Calculations on a surface O atom (bonded to Si, and to Si of the adsorbate; level with the adsorbate-free surface's top heavy atom) beside the adsorbed product of the step O-H* + SiH3(NiPr2) → O-SiH3* + HNiPr2 on Si0.5Ge0.5(100) with Si–OH and Ge–H on every dimer, alternating sides along the dimer row (at a coverage of 0.82/nm²) with r2SCAN ΔSCF on r2SCAN+rVV10 geometries (remark: its lab check passed, but had no case like this; one random arrangement of the alloy; the product may have lower forms) yield a core-level O 1s binding energy (from the vacuum level of the adsorbate-free surface, calibrated to one measured line) of 536.10 eV. With PBEsol ΔSCF on r2SCAN+rVV10 geometries, we obtain for an O atom (in O2; bonded to O, and to Si of the surface) of reacted O2 (turned into CH3O2 (with CH3 from the slab, on Si)) on amorphous SiO2 bearing 2.1 trimethylsiloxy (OSiMe3) groups and 2.1 OH per nm² (at a coverage of 0.69/nm²) (remark: its lab check passed, but had no case like this; one small patch, and a learned potential made the glass; the surface is metastable, as it has a lower form; other products may be lower) a core-level O 1s binding energy (from the vacuum level of the adsorbate-free surface, calibrated to one measured line) of 537.66 eV and a core-level O 1s binding-energy shift (relative to the substrate's own line) of 0.12 eV. With r2SCAN ΔSCF on r2SCAN+rVV10 geometries, we obtain for an O atom (in C6H5CoO; bonded to C, and to Cu of the surface) of the adsorbed product of the step CoCp(CO)2 → Co(C5H5)(CO)* + CO* on bare Cu(100) (coverage 0.99 per nm²) (remark: its lab check passed, but had no case like this; the product may have lower forms) a core-level O 1s binding energy (from the Fermi level, calibrated to one measured line) of 531.45 eV. With HSE06 ΔSCF on r2SCAN+rVV10 geometries, we obtain for an O atom (bonded to C, and to Ga of the surface) of intact adsorbed acetylacetone (enol) on clean (10-10) surface of GaN (at a coverage of 1.01/nm²) (remark: its lab check passed, but had no case like this; at best metastable, as a reacted form is lower) a core-level O 1s binding energy (from the vacuum level of the adsorbate-free surface, calibrated to one measured line) of 536.68 eV. With r2SCAN ΔSCF, we obtain for an O atom (bonded to 1 Hf at 2.10 Å, 2 Zr at 2.14 to 2.22 Å and 1 Y at 2.26 Å; bonded to the added Y; 3.6 Å into the orthorhombic Hf0.5Zr0.5O2 from the electrode's outer plane that the polarization points towards) at Y on Hf's site (2.9 Å into the orthorhombic Hf0.5Zr0.5O2 from the electrode's outer plane that the polarization points towards) in a stack of TiN(111)/o-Hf0.5Zr0.5O2/TiN(111) heterostructure with extra O at an areal density of 5.6 nm⁻² (remark: atoms' shifts narrowly missed their lab check; one small model of the interface; the oxide has a head-to-head domain wall; the oxide's binding energies are probably too high) a core-level O 1s binding energy (from the Fermi level, calibrated to one measured line) of 531.95 eV. With r2SCAN ΔSCF on r2SCAN+rVV10 geometries, we obtain for an O atom (bonded to H and C, and to 2 Ta of the surface) of intact adsorbed hexafluoroacetylacetone (enol) on clean Ta(110) surface (at a coverage of 0.81/nm²) (remark: its lab check passed, but had no case like this) a core-level O 1s binding energy (from the Fermi level, calibrated to one measured line) of 534.26 eV. With RPBE ΔSCF on r2SCAN+rVV10 geometries, we obtain for an O atom (in C4O4W; bonded to C; one of 4 alike) of the adsorbed product of the step W(CO)5* → W(CO)4* + CO* (earlier: W(CO)6 dissociates at its bond to CO) on clean Al(111) surface (at a coverage of 0.91/nm²) (remark: its lab check passed, but had no case like this; the product may have lower forms; a charge-transfer final state, so the main line may lie higher) a core-level O 1s binding energy (from the Fermi level, calibrated to one measured line) of 532.25 eV. Calculations on a surface O atom (bonded to H and Ga, and to Ti of the adsorbate; 0.4 Å below the adsorbate-free surface's top heavy atom; one of 2 alike) beside the adsorbed product of the step O-H* + Ti(OiPr)4 → O-Ti(OiPr)3* + iPrOH on hydroxylated β-Ga2O3(010) surface with 5.8 terminal and 5.8 bridging OH groups per nm² (at a coverage of 0.73/nm²) with HSE06 ΔSCF on r2SCAN+rVV10 geometries (remark: its lab check passed, but had no case like this; the product may have lower forms) yield a core-level O 1s binding energy (from the vacuum level of the adsorbate-free surface, calibrated to one measured line) of 537.17 eV and a core-level O 1s binding-energy shift (relative to the substrate's own line) of 1.41 eV. Calculations on an O atom (in C8H20N2OTa; bonded to H and Ta; accepting an H bond from O) of the adsorbed product of the step O-Ta(NtBu)(NEt2)2* + H2O → O-Ta(NtBu)(NEt2)(OH)* + HNEt2 (earlier: Ta(NtBu)(NEt2)3 binds at O-H and loses NEt2 as HNEt2) on hydroxyl-terminated hexagonal La2O3(0001) with a surface OH density of 10.0 nm⁻² (at a coverage of 0.83/nm²) with r2SCAN ΔSCF on r2SCAN+rVV10 geometries (remark: its lab check passed, but had no case like this; one of several forms of this termination; the surface is metastable, as it has a lower form; the product may have lower forms; a little less sure, as it converged slowly) yield a core-level O 1s binding energy (from the vacuum level of the adsorbate-free surface, calibrated to one measured line) of 535.36 eV. With PBEsol ΔSCF on r2SCAN+rVV10 geometries, we obtain for a surface O atom (bonded to H and Hf, and to Mo of the adsorbate; accepting an H bond from O; 0.3 Å below the adsorbate-free surface's top heavy atom) beside intact adsorbed MoF6 on hydroxylated m-HfO2(-111) surface with terminal OH, bridging OH and H2O coverages of 2.3, 2.3 and 2.3 nm⁻² (at a coverage of 0.76/nm²) (remark: its lab check passed, but had no case like this; a bond of the surface opens) a core-level O 1s binding energy (from the vacuum level of the adsorbate-free surface, calibrated to one measured line) of 537.12 eV and a core-level O 1s binding-energy shift (relative to the substrate's own line) of 2.23 eV. With PBEsol ΔSCF on r2SCAN+rVV10 geometries, we obtain for a surface O atom (bonded to H and Si, and to Al of the adsorbate; donating an H bond to N; 0.1 Å below the adsorbate-free surface's top heavy atom) beside intact adsorbed AlMe3 on (0001) surface of β-Si3N4 with OH and NH coverages of 6.0 and 6.0 nm⁻² (at a coverage of 0.67/nm²) (remark: its lab check passed, but had no case like this; the surface is metastable, as it has a lower form) a core-level O 1s binding energy (from the vacuum level of the adsorbate-free surface, calibrated to one measured line) of 538.37 eV. Calculations on a surface O atom (bonded to H and Al, and to Al of the adsorbate; donating an H bond to O; 0.2 Å above the adsorbate-free surface's top heavy atom) beside the adsorbed product of the step O-AlMe2* + O → O-AlMe(CH2)* + OH (earlier: AlMe3 monomer binds at O-H and loses Me as CH4) on hydroxylated α-Al2O3(0001) surface with 15.3 bridging OH groups per nm² (at a coverage of 0.73/nm²) with r2SCAN ΔSCF on r2SCAN+rVV10 geometries (remark: its lab check passed, but had no case like this; the product may have lower forms) yield a core-level O 1s binding energy (from the vacuum level of the adsorbate-free surface, calibrated to one measured line) of 536.19 eV, a core-level O 1s binding-energy shift (relative to the substrate's own line) of 1.95 eV, an initial-state part of the O 1s shift (relative to the substrate's own line) of 1.42 eV and a final-state (screening) part of the O 1s shift (relative to the substrate's own line) of 0.53 eV. With HSE06 ΔSCF on r2SCAN+rVV10 geometries, we obtain for a surface O atom (bonded to 2 Zr, and to W of the adsorbate; 0.1 Å below the adsorbate-free surface's top heavy atom) beside the adsorbed product of the step WF5* → WF4* + F* (earlier: WF6 dissociates at its bond to F) on clean m-ZrO2(-111) (at a coverage of 0.75/nm²) (remark: its lab check passed, but had no case like this; the product may have lower forms) a core-level O 1s binding energy (from the vacuum level of the adsorbate-free surface, calibrated to one measured line) of 536.43 eV and a core-level O 1s binding-energy shift (relative to the substrate's own line) of 1.25 eV. With r2SCAN ΔSCF on r2SCAN+rVV10 geometries, we obtain for a surface O atom (bonded to 2 H and Al; donating an H bond to F, donating an H bond to O; level with the adsorbate-free surface's top heavy atom) beside reacted HF (split into F (with no bond to the surface) and H (on O)) on AlN(0001) slab with a mixed top termination of 75% Al–OH and 25% Al–H2O (at a coverage of 1.00/nm²) (remark: its lab check passed, but had no case like this; the slab has an unscreened polarization field; the surface is metastable, as it has a lower form; the slab's own field lowers the top's lines by roughly 0.55 eV against the substrate's; other products may be lower) a core-level O 1s binding energy (from the vacuum level of the adsorbate-free surface, calibrated to one measured line) of 537.68 eV. Calculations on an O atom (bonded to C, and to Pt of the surface) of intact adsorbed acetic acid on clean Pt(111) surface (at a coverage of 0.94/nm²) with RPBE ΔSCF on r2SCAN+rVV10 geometries yield a core-level O 1s binding energy (from the Fermi level, calibrated to one measured line) of 531.78 eV. Calculations on a surface O atom (bonded to 2 H and Zn; donating an H bond to O; 0.6 Å above the adsorbate-free surface's top heavy atom) beside intact adsorbed CO2 on hydroxylated (0001) surface of wurtzite ZnO with 5.6 bridging OH groups per nm² (at a coverage of 0.92/nm²) with r2SCAN ΔSCF on r2SCAN+rVV10 geometries (remark: the slab has an unscreened polarization field; the slab's own field lowers the top's lines by roughly 0.2 eV against the substrate's; a bond of the surface opens) yield a core-level O 1s binding energy (from the vacuum level of the adsorbate-free surface, calibrated to one measured line) of 536.54 eV, a core-level O 1s binding-energy shift (relative to the substrate's own line) of 3.26 eV and an initial-state part of the O 1s shift (relative to the substrate's own line) of 1.28 eV.